Relaxed structures from a DFT study of O on As's site at the B core of the 30° Shockley partial in BAs (F-43m)

They can include metastable forms and reference structures, such as a clean host or a free molecule. Learned potentials proposed many of the starting structures, and made any amorphous part.

The defect in the perfect supercell (As287B288O, charge -1), relaxed in r2SCAN:
576
Lattice="17.5808 -16.5754 0 17.5808 16.5754 0 0 0 13.5337" pbc="T T T"
B 15.621 -11.06 -0.001
As 9.768 -8.981 0
As 15.626 -8.985 -0.001
B 11.721 -8.29 -0.001
B 17.579 -8.291 -0.001
As 11.721 -6.218 0
As 17.581 -6.218 -0.001
B 7.815 -5.523 0
B 13.673 -5.527 0
B 19.534 -5.526 -0.001
As 7.814 -3.451 0
As 13.672 -3.454 0
As 19.53 -3.453 0
As 31.267 -3.497 0.018
As 25.381 -3.43 0.007
B 3.907 -2.76 0
B 9.766 -2.76 0
B 15.624 -2.764 0
B 21.48 -2.761 0.001
As 3.904 -0.688 -0.001
As 9.765 -0.687 -0.001
As 15.625 -0.691 0
As 21.482 -0.689 0
As 27.321 -0.688 0.006
B 5.858 0.006 -0.001
B 11.719 0.004 0
B 17.578 -0.001 0
B 23.433 0.004 0.001
As 5.861 2.08 -0.001
As 11.72 2.077 -0.001
As 17.58 2.07 0
As 23.437 2.074 0
B 13.674 2.764 0
B 19.533 2.762 0
B 25.389 2.767 0.001
As 13.677 4.836 0
As 19.535 4.833 0
As 25.392 4.836 0
B 15.632 5.522 0
B 21.488 5.526 0
B 27.347 5.522 -0.001
As 15.636 7.592 0.002
As 21.49 7.598 0
B 11.737 8.296 0.001
B 17.588 8.284 0.001
B 23.443 8.29 0
As 11.767 10.364 0.018
As 17.59 10.356 0.002
As 23.444 10.362 0
B 13.72 11.019 0.038
B 19.54 11.049 0
As 19.535 13.121 0
B 15.626 13.795 0.001
B 27.228 -2.679 0.157
B 16.597 -13.82 1.69
As 16.601 -11.747 1.69
As 22.466 -11.735 1.69
B 12.695 -11.057 1.69
B 18.555 -11.052 1.69
As 12.697 -8.984 1.69
As 18.559 -8.98 1.69
As 24.425 -8.967 1.689
B 8.792 -8.288 1.691
B 14.65 -8.292 1.691
B 20.513 -8.286 1.69
B 26.378 -8.272 1.688
As 8.792 -6.215 1.691
As 14.65 -6.219 1.691
As 20.515 -6.214 1.69
As 26.381 -6.201 1.684
B 10.745 -5.525 1.691
B 16.603 -5.527 1.691
B 22.468 -5.519 1.689
B 28.338 -5.519 1.688
As 4.884 -3.45 1.691
As 10.742 -3.452 1.691
As 16.601 -3.455 1.691
As 22.448 -3.448 1.699
As 28.316 -3.448 1.673
B 6.837 -2.759 1.691
B 12.695 -2.762 1.691
B 18.553 -2.764 1.692
B 24.391 -2.757 1.696
B 30.276 -2.778 1.688
As 0.969 -0.695 1.69
As 6.835 -0.686 1.691
As 12.695 -0.689 1.691
As 18.554 -0.692 1.692
As 24.408 -0.686 1.695
As 30.267 -0.706 1.684
B 2.924 0.001 1.69
B 8.789 0.006 1.691
B 14.648 0 1.691
B 20.506 0 1.692
B 26.356 0.021 1.696
B 32.22 -0.013 1.688
As 2.926 2.073 1.69
As 8.79 2.08 1.69
As 14.65 2.072 1.692
As 20.509 2.071 1.692
As 26.36 2.083 1.699
As 32.224 2.06 1.689
B 4.881 2.767 1.69
B 10.743 2.771 1.69
B 16.604 2.76 1.692
B 22.462 2.764 1.692
B 28.319 2.754 1.689
As 10.746 4.845 1.69
As 16.607 4.831 1.692
As 22.464 4.835 1.692
As 28.323 4.827 1.69
B 6.839 5.535 1.69
B 12.702 5.528 1.693
B 18.56 5.523 1.692
B 24.417 5.528 1.692
As 12.707 7.599 1.694
As 18.563 7.595 1.692
As 24.419 7.599 1.691
B 14.666 8.275 1.701
B 20.515 8.288 1.692
As 14.681 10.339 1.71
As 20.516 10.36 1.692
B 16.623 11.041 1.701
B 22.468 11.053 1.691
As 16.607 13.113 1.694
B 18.558 13.809 1.693
As 17.576 -14.507 3.382
B 19.53 -13.813 3.383
As 13.672 -11.748 3.382
As 19.533 -11.741 3.383
B 15.625 -11.055 3.382
B 21.487 -11.047 3.383
As 9.768 -8.981 3.383
As 15.627 -8.982 3.383
As 21.49 -8.975 3.382
B 11.721 -8.29 3.383
B 17.581 -8.29 3.383
B 23.445 -8.281 3.382
As 11.721 -6.217 3.383
As 17.581 -6.218 3.383
As 23.446 -6.21 3.381
B 7.816 -5.523 3.383
B 13.673 -5.527 3.383
B 19.534 -5.525 3.383
B 25.4 -5.519 3.38
As 7.814 -3.45 3.383
As 13.671 -3.454 3.383
As 19.526 -3.453 3.386
As 31.251 -3.46 3.382
As 25.393 -3.448 3.378
B 3.907 -2.761 3.384
B 9.766 -2.76 3.383
B 15.623 -2.764 3.383
B 21.474 -2.762 3.388
B 27.353 -2.767 3.383
As 3.903 -0.689 3.382
As 9.765 -0.687 3.383
As 15.624 -0.692 3.383
As 21.481 -0.689 3.385
As 27.342 -0.693 3.378
As 33.202 -0.698 3.381
B 5.857 0.004 3.383
B 11.718 0.004 3.383
B 17.577 -0.002 3.383
B 23.434 0.003 3.385
B 29.297 -0.009 3.38
As 5.858 2.077 3.383
As 11.719 2.077 3.383
As 17.58 2.069 3.383
As 23.437 2.075 3.385
As 29.297 2.063 3.381
B 7.812 2.769 3.383
B 13.674 2.763 3.384
B 19.533 2.762 3.383
B 25.388 2.772 3.388
B 31.25 2.755 3.382
As 7.815 4.842 3.382
As 13.677 4.835 3.384
As 19.536 4.833 3.383
As 25.391 4.84 3.386
B 9.769 5.534 3.382
B 15.633 5.518 3.386
B 21.488 5.526 3.383
B 27.348 5.522 3.383
As 9.771 7.607 3.381
As 15.637 7.587 3.388
As 21.491 7.598 3.383
B 11.726 8.293 3.383
B 17.589 8.283 3.386
B 23.443 8.291 3.383
As 11.725 10.366 3.382
As 17.595 10.355 3.388
As 23.445 10.362 3.382
B 13.684 11.044 3.385
B 19.544 11.049 3.386
As 19.536 13.121 3.384
B 15.625 13.806 3.382
B 17.575 16.571 3.382
B 16.6 -13.817 5.075
As 16.602 -11.745 5.075
As 22.465 -11.737 5.075
B 12.696 -11.055 5.075
B 18.556 -11.052 5.075
As 12.697 -8.983 5.075
As 18.558 -8.979 5.075
As 24.421 -8.971 5.075
B 8.792 -8.287 5.075
B 14.65 -8.291 5.075
B 20.512 -8.286 5.075
B 26.375 -8.28 5.075
As 8.792 -6.215 5.075
As 14.65 -6.218 5.075
As 20.513 -6.214 5.075
As 26.376 -6.208 5.075
B 10.745 -5.525 5.075
B 16.603 -5.527 5.075
B 22.467 -5.522 5.075
B 28.331 -5.522 5.075
As 4.885 -3.451 5.075
As 10.743 -3.452 5.075
As 16.597 -3.455 5.075
As 22.461 -3.451 5.075
As 28.321 -3.451 5.075
B 6.837 -2.759 5.075
B 12.695 -2.762 5.075
B 18.547 -2.764 5.075
B 24.417 -2.762 5.075
B 30.277 -2.771 5.075
As 0.972 -0.693 5.075
As 6.835 -0.687 5.075
As 12.694 -0.689 5.075
As 18.552 -0.692 5.075
As 24.414 -0.69 5.075
As 30.273 -0.698 5.075
B 2.926 0.001 5.075
B 8.788 0.005 5.075
B 14.648 0 5.075
B 20.504 0.001 5.075
B 26.37 -0.002 5.075
B 32.226 -0.007 5.075
As 2.927 2.073 5.075
As 8.789 2.078 5.075
As 14.65 2.071 5.075
As 20.508 2.072 5.075
As 26.367 2.072 5.075
As 32.227 2.065 5.075
B 4.881 2.766 5.075
B 10.743 2.768 5.075
B 16.605 2.758 5.075
B 22.46 2.766 5.075
B 28.323 2.757 5.075
As 10.745 4.841 5.075
As 16.609 4.827 5.075
As 22.464 4.837 5.075
As 28.323 4.829 5.075
B 6.838 5.532 5.075
B 12.7 5.528 5.075
B 18.561 5.522 5.075
B 24.416 5.533 5.075
As 12.701 7.6 5.075
As 18.565 7.593 5.075
As 24.418 7.602 5.075
B 14.658 8.283 5.075
B 20.517 8.287 5.075
As 14.658 10.355 5.075
As 20.521 10.36 5.075
B 16.612 11.046 5.075
B 22.471 11.053 5.075
As 16.603 13.118 5.075
B 18.557 13.811 5.075
As 17.576 -14.507 6.768
B 19.53 -13.813 6.767
As 13.672 -11.748 6.768
As 19.533 -11.741 6.767
B 15.625 -11.055 6.767
B 21.487 -11.047 6.767
As 9.768 -8.981 6.767
As 15.627 -8.982 6.767
As 21.49 -8.975 6.768
B 11.721 -8.29 6.767
B 17.581 -8.29 6.767
B 23.445 -8.281 6.768
As 11.721 -6.217 6.767
As 17.581 -6.218 6.767
As 23.446 -6.21 6.769
B 7.816 -5.523 6.767
B 13.673 -5.527 6.767
B 19.534 -5.525 6.767
B 25.4 -5.519 6.77
As 7.814 -3.45 6.767
As 13.671 -3.454 6.767
As 19.526 -3.453 6.763
As 31.251 -3.46 6.768
As 25.393 -3.448 6.772
B 3.907 -2.761 6.766
B 9.766 -2.76 6.767
B 15.623 -2.764 6.767
B 21.474 -2.762 6.762
B 27.353 -2.767 6.767
As 3.903 -0.689 6.767
As 9.765 -0.687 6.767
As 15.624 -0.692 6.767
As 21.481 -0.689 6.764
As 27.342 -0.693 6.772
As 33.202 -0.698 6.769
B 5.857 0.004 6.767
B 11.718 0.004 6.767
B 17.577 -0.002 6.767
B 23.434 0.003 6.765
B 29.297 -0.009 6.77
As 5.858 2.077 6.767
As 11.719 2.077 6.767
As 17.58 2.069 6.767
As 23.437 2.075 6.764
As 29.297 2.063 6.769
B 7.812 2.769 6.767
B 13.674 2.763 6.766
B 19.533 2.762 6.767
B 25.388 2.772 6.762
B 31.25 2.755 6.768
As 7.815 4.842 6.768
As 13.677 4.835 6.766
As 19.536 4.833 6.767
As 25.391 4.84 6.763
B 9.769 5.534 6.768
B 15.633 5.518 6.764
B 21.488 5.526 6.767
B 27.347 5.523 6.767
As 9.771 7.607 6.769
As 15.637 7.587 6.762
As 21.491 7.598 6.767
B 11.726 8.293 6.767
B 17.589 8.283 6.764
B 23.444 8.291 6.767
As 11.725 10.366 6.768
As 17.595 10.355 6.762
As 23.445 10.362 6.767
B 13.684 11.044 6.765
B 19.544 11.049 6.764
As 19.536 13.121 6.766
B 15.625 13.806 6.767
B 17.575 16.571 6.768
B 14.666 8.275 8.449
As 14.681 10.339 8.44
B 16.623 11.041 8.449
B 16.597 -13.82 8.46
As 16.601 -11.747 8.46
As 22.466 -11.735 8.46
B 12.695 -11.057 8.46
B 18.555 -11.052 8.46
As 12.697 -8.984 8.459
As 18.559 -8.98 8.46
As 24.425 -8.967 8.461
B 8.792 -8.288 8.459
B 14.65 -8.292 8.459
B 20.513 -8.286 8.46
B 26.378 -8.272 8.462
As 8.792 -6.215 8.459
As 14.65 -6.219 8.459
As 20.515 -6.214 8.46
As 26.381 -6.201 8.466
B 10.745 -5.525 8.459
B 16.603 -5.527 8.459
B 22.468 -5.519 8.461
B 28.338 -5.519 8.462
As 4.884 -3.45 8.459
As 10.742 -3.452 8.459
As 16.601 -3.455 8.458
As 22.448 -3.448 8.451
As 28.316 -3.448 8.477
B 6.837 -2.759 8.459
B 12.695 -2.762 8.459
B 18.553 -2.764 8.458
B 24.391 -2.757 8.454
B 30.276 -2.778 8.462
As 0.969 -0.695 8.46
As 6.835 -0.686 8.459
As 12.695 -0.689 8.459
As 18.554 -0.692 8.458
As 24.408 -0.686 8.455
As 30.267 -0.706 8.466
B 2.924 0 8.46
B 8.789 0.006 8.459
B 14.648 0 8.459
B 20.506 0 8.458
B 26.356 0.021 8.454
B 32.22 -0.013 8.462
As 2.926 2.073 8.46
As 8.79 2.08 8.459
As 14.65 2.072 8.458
As 20.509 2.071 8.458
As 26.36 2.083 8.451
As 32.224 2.06 8.461
B 4.881 2.767 8.46
B 10.743 2.771 8.46
B 16.604 2.76 8.458
B 22.462 2.764 8.458
B 28.319 2.754 8.461
As 10.746 4.845 8.46
As 16.607 4.831 8.458
As 22.464 4.835 8.458
As 28.323 4.827 8.46
B 6.839 5.535 8.46
B 12.702 5.528 8.457
B 18.56 5.523 8.458
B 24.417 5.528 8.458
As 12.707 7.599 8.456
As 18.563 7.595 8.458
As 24.419 7.599 8.458
B 20.515 8.288 8.458
As 20.516 10.36 8.458
B 22.468 11.053 8.459
As 16.607 13.113 8.456
B 18.558 13.809 8.457
B 27.228 -2.679 9.993
As 31.267 -3.497 10.132
As 25.381 -3.43 10.143
B 21.48 -2.761 10.149
As 21.482 -0.689 10.149
As 27.321 -0.687 10.143
B 23.433 0.004 10.149
As 23.437 2.074 10.149
B 19.533 2.762 10.15
B 25.389 2.767 10.149
As 13.677 4.836 10.15
As 19.536 4.833 10.15
B 15.632 5.522 10.149
B 21.488 5.526 10.15
As 15.636 7.592 10.148
As 21.49 7.598 10.15
B 11.737 8.296 10.149
B 17.588 8.284 10.149
As 11.766 10.364 10.132
As 17.59 10.356 10.148
B 13.72 11.019 10.112
B 19.54 11.049 10.149
As 19.535 13.121 10.15
B 15.626 13.795 10.149
As 17.572 -14.513 10.152
B 19.528 -13.814 10.152
As 13.669 -11.756 10.152
As 19.534 -11.741 10.151
B 15.621 -11.06 10.151
B 21.489 -11.043 10.151
As 9.768 -8.981 10.15
As 15.626 -8.985 10.151
As 21.496 -8.971 10.152
B 11.721 -8.29 10.15
B 17.579 -8.291 10.151
B 23.451 -8.269 10.153
As 11.721 -6.218 10.15
As 17.581 -6.219 10.15
As 23.459 -6.198 10.154
B 7.815 -5.523 10.15
B 13.673 -5.527 10.15
B 19.534 -5.526 10.151
B 25.413 -5.493 10.158
As 7.814 -3.451 10.15
As 13.672 -3.454 10.15
As 19.53 -3.453 10.15
B 3.907 -2.76 10.15
B 9.766 -2.76 10.15
B 15.624 -2.764 10.15
As 3.904 -0.688 10.151
As 9.765 -0.687 10.15
As 15.625 -0.691 10.15
As 33.189 -0.713 10.154
B 5.858 0.006 10.151
B 11.719 0.004 10.15
B 17.578 -0.001 10.15
B 29.277 -0.03 10.158
B 35.146 -0.01 10.153
As 29.29 2.047 10.154
As 5.861 2.08 10.151
As 11.72 2.077 10.15
As 17.58 2.07 10.15
B 31.241 2.744 10.152
B 7.814 2.774 10.151
B 13.674 2.764 10.15
As 7.819 4.85 10.152
As 25.392 4.836 10.15
B 9.771 5.545 10.153
B 27.347 5.522 10.151
As 9.782 7.624 10.154
B 23.443 8.29 10.15
As 23.443 10.362 10.15
B 16.58 -13.841 11.842
As 16.592 -11.76 11.842
As 22.475 -11.722 11.842
B 12.694 -11.058 11.842
B 18.55 -11.059 11.842
As 12.696 -8.984 11.842
As 18.556 -8.984 11.842
As 24.454 -8.927 11.842
B 8.791 -8.288 11.842
B 14.649 -8.292 11.842
B 20.511 -8.287 11.842
B 26.426 -8.193 11.842
As 8.792 -6.215 11.842
As 14.65 -6.219 11.842
As 20.514 -6.214 11.842
As 26.485 -6.065 11.842
B 10.744 -5.525 11.842
B 16.603 -5.527 11.842
B 22.468 -5.519 11.842
B 28.598 -5.273 11.842
O 28.958 -3.901 11.842
As 4.884 -3.451 11.842
As 10.743 -3.452 11.842
As 16.601 -3.455 11.842
As 22.46 -3.447 11.842
B 30.133 -3.103 11.842
B 6.837 -2.759 11.842
B 12.695 -2.762 11.842
B 18.552 -2.764 11.842
B 24.408 -2.754 11.842
As 30.174 -0.849 11.842
As 0.971 -0.694 11.842
As 6.836 -0.686 11.842
As 12.695 -0.689 11.842
As 18.554 -0.692 11.842
As 24.408 -0.686 11.842
B 32.161 -0.084 11.842
B 2.926 0.003 11.842
B 8.789 0.006 11.842
B 14.649 0 11.842
B 20.506 0 11.842
B 26.358 0.003 11.842
As 32.197 2.019 11.842
As 2.93 2.077 11.842
As 8.79 2.08 11.842
As 14.65 2.072 11.842
As 20.509 2.072 11.842
As 26.362 2.071 11.842
B 4.886 2.775 11.842
B 10.744 2.771 11.842
B 16.604 2.761 11.842
B 22.462 2.765 11.842
B 28.318 2.753 11.842
As 10.747 4.845 11.842
As 16.607 4.832 11.842
As 22.464 4.836 11.842
As 28.322 4.826 11.842
B 12.702 5.53 11.842
B 18.56 5.524 11.842
B 24.417 5.528 11.842
B 6.854 5.559 11.842
As 12.707 7.601 11.842
As 18.562 7.595 11.842
As 24.418 7.599 11.842
B 14.663 8.282 11.842
B 20.515 8.288 11.842
As 14.666 10.35 11.842
As 20.516 10.36 11.842
B 16.615 11.042 11.842
B 22.468 11.052 11.842
As 16.605 13.114 11.842
B 18.557 13.809 11.842
As 17.572 -14.513 13.532
B 19.528 -13.814 13.532
As 13.669 -11.756 13.531
As 19.534 -11.741 13.532
B 21.489 -11.043 13.532
As 21.496 -8.971 13.531
B 23.451 -8.269 13.531
As 23.459 -6.198 13.529
B 25.413 -5.493 13.525
As 33.189 -0.713 13.529
B 29.277 -0.03 13.525
B 35.146 -0.01 13.53
As 29.29 2.047 13.529
B 31.241 2.744 13.531
B 7.814 2.774 13.532
As 7.819 4.85 13.532
B 9.771 5.545 13.53
As 9.782 7.624 13.529
